First-principles data

We ran HSE06 on stenonite (Sr$_{2}$Al(CO$_{3}$)F$_{5}$) and found that its formation energy from the elements is -3.3 eV per atom.